DFT results

Formula, Symmetry, Functional, Result
Ruddlesden-Popper Sr2ZrO4, I4/mmm, DFT (PBEsol), cell volume per atom 15 Å3/atom
GeSiO4, Cmmm, PW91, calculated widest gap in the density of states around EF 3.034 eV; calculated highest occupied to lowest unoccupied eigenvalue gap 3.034 eV
WIrO4, #65, DFT (PBE), mean density of states in a window of roughly ±0.4 eV centred on EF 0.310 states/eV per atom
SnSi5N8, #6, DFT (PBEsol), average electronic part of the relative permittivity 4.645; directionally averaged long-wavelength refractive index 2.155